## Sc3Zr (P-6m2)
r2SCAN-L results
volume: 24 Å3/atom

## Cs2CaCd2S4 (#12), +1.2% uniaxial strain along [100]
DFT-PBEsol results
volume: 28 Å3/atom

## Rh4Ni (#87)
DFT-HSE06 results
volume: 13 Å3/atom

## C54 RuAl2, -1% biaxial strain in the (100) plane
DFT-r2SCAN results
volume: 14 Å3/atom

## ordered NbMo0.5W0.5 (#40)
vdW-DF3-opt2 results
volume: 17 Å3/atom

## IBr (P21/c)
PBEsol+D3 results
volume: 33 Å3/atom

## Co2Al2Ge (#164)
DFT-HSE06 results
volume: 13 Å3/atom

## Sc4InGaN6 (#10)
DFT-r2SCAN results
volume: 11 Å3/atom

## ordered W0.625Mo0.375 (#6)
DFT-PBEsol results
volume: 16 Å3/atom

## InGaTe2S (Cm)
r2SCAN+D3(BJ) results
volume: 29 Å3/atom

## PbZn3TeSe3 (#6)
DFT-HSE06 results
volume: 27 Å3/atom

## Ti4Al3Ag (#139)
DFT-PBEsol results
volume: 16 Å3/atom

## CaZrCu2 (#123)
SevenNet-l3i5 (machine-learned potential) results
volume: 20 Å3/atom

## ZrIrAuIn (#216)
TM results
volume: 18 Å3/atom

## LuCuSe2 (#62)
DFT-r2SCAN results
volume: 22 Å3/atom

## ordered Mg1.5Cd1.5Pt2Au (#139)
DFT-HSE06 results
volume: 17 Å3/atom

## Cs2CoCl4F2 (#139)
DFT-HSE06 results
remark: doubtful: the cell isn't fully relaxed
volume: 28 Å3/atom

## FePtNi2N (P4/mmm)
DFT-HSE06 results
remark: not the ground state; doubtful
volume: 11 Å3/atom

## Pt2AgZn (#25)
SevenNet-0 (machine-learned potential) results
volume: 16 Å3/atom

## SnBi3 (#25)
DFT (LDA) results
volume: 31 Å3/atom

## RbLiTeO4 (I-4)
PET-OMat-S+D3(BJ) (machine-learned potential) results
volume: 18 Å3/atom

## Ca2P (#58)
DFT-PBEsol results
volume: 31 Å3/atom

## AgBSiO4 (#82)
MACE-MPA-0 (machine-learned potential) results
volume: 12 Å3/atom

## Ta5Pt2 (#139)
DFT-HSE06 results
volume: 17 Å3/atom

## Ta5V (#123), +3% uniaxial strain along [110]
PET-OMat-S (machine-learned potential) results
volume: 18 Å3/atom

## TaRuNiAl (F-43m)
DFT-HSE06 results
volume: 14 Å3/atom

## CuIn3Sb2Te2 (#115), -2% uniaxial strain along [100]
HISS results
volume: 32 Å3/atom

## Zr2TiSe4Te2 (C2/m)
rev-vdW-DF2 results
volume: 26 Å3/atom

## TaV (#129), 2 + 2 superlattice
PET-OMAD-S (machine-learned potential) results
volume: 15 Å3/atom

## TiGaN2 (#123)
DFT-r2SCAN results
volume: 10 Å3/atom

## Ti3Al5 (#25)
DFT-r2SCAN results
volume: 16 Å3/atom

## MoP2 (#12)
DFT-PBEsol results
volume: 14 Å3/atom